Calculated properties

Li3NbS4 [P-43m] / HSE06 / calculated band gap 3.80 eV